## Ag5Zn4Sn (P4/mmm)
r²SCAN results
principal EFG component Vzz at the Sn site: 6.04 ×10²¹ V/m²
quadrupole asymmetry parameter for tin: 0.00